Computed values

PtSn4 (Ccce), spin-orbit: if heavy by Eliashberg theory (on r²SCAN's linear response, with PBEsol's spin-orbit correction) => superconducting temperature by isotropic Eliashberg theory in r2SCAN, with any correction for spin-orbit coupling 0.0 K, superconducting temperature by anisotropic Eliashberg theory in r2SCAN, with any correction for spin-orbit coupling 0.0 K, electron-phonon coupling λ in r2SCAN, with any correction for spin-orbit coupling 0.34, logarithmic mean energy of the phonons that couple in r2SCAN, with any correction for spin-orbit coupling 10.0 meV, Sommerfeld coefficient γ in r2SCAN, with any correction for spin-orbit coupling 4.11 mJ/(mol K²), product of λ and the phonons' mean square energy 49 meV²
Ti3Ru3AsP2 (P3, trigonal), spin-orbit: if heavy by isotropic Eliashberg theory in r²SCAN => superconducting temperature by isotropic Eliashberg theory in r2SCAN, with any correction for spin-orbit coupling 24.7 K
Cu7Ag (Pmmm) by isotropic Eliashberg theory in r²SCAN => superconducting temperature by isotropic Eliashberg theory in r2SCAN, with any correction for spin-orbit coupling 0.0 K
CaSn4 (Cmcm, orthorhombic), spin-orbit: if heavy by Eliashberg theory (on r²SCAN's linear response, with PBEsol's spin-orbit correction) => superconducting temperature by isotropic Eliashberg theory in r2SCAN, with any correction for spin-orbit coupling 4.9 K, superconducting temperature by anisotropic Eliashberg theory in r2SCAN, with any correction for spin-orbit coupling 4.9 K, electron-phonon coupling λ 0.97, logarithmic mean energy of the phonons that couple 7.7 meV, Sommerfeld coefficient γ in r2SCAN, with any correction for spin-orbit coupling 11.16 mJ/(mol K²), London penetration depth without defects in r2SCAN, with any correction for spin-orbit coupling 51 nm
Sc3AlN2 (P63/mmc, hexagonal) by isotropic Eliashberg theory in r²SCAN => superconducting temperature by isotropic Eliashberg theory in r2SCAN, with any correction for spin-orbit coupling 1.1 K
Sc2O (I41/amd, tetragonal) by isotropic Eliashberg theory in r²SCAN => superconducting temperature by isotropic Eliashberg theory in r2SCAN, with any correction for spin-orbit coupling 0.0 K
Nb2MoPb5Te2 (P4/mmm), spin-orbit: if heavy by Eliashberg theory (on r²SCAN's linear response, with PBEsol's spin-orbit correction) => superconducting temperature by isotropic Eliashberg theory in r2SCAN, with any correction for spin-orbit coupling 6.3 K, superconducting temperature by anisotropic Eliashberg theory in r2SCAN, with any correction for spin-orbit coupling 7.0 K, electron-phonon coupling λ 1.63, logarithmic mean energy of the phonons that couple in r2SCAN, with any correction for spin-orbit coupling 4.6 meV, Sommerfeld coefficient γ in r2SCAN, with any correction for spin-orbit coupling 31.57 mJ/(mol K²), London penetration depth without defects in r2SCAN, with any correction for spin-orbit coupling 74 nm
Nb2CH (R-3m, rhombohedral), spin-orbit: if heavy by isotropic Eliashberg theory in r²SCAN => superconducting temperature by isotropic Eliashberg theory in r2SCAN, with any correction for spin-orbit coupling 2.2 K